Simulation summary

- TiTa4W5 (P4/mmm, tetragonal): r²SCAN interband ε_2 at 3 eV 17, interband ε_2 at 5 eV 22
- Mn4CrO8 (C2/m, monoclinic): HSE06 theoretical band gap E_g 2.30 eV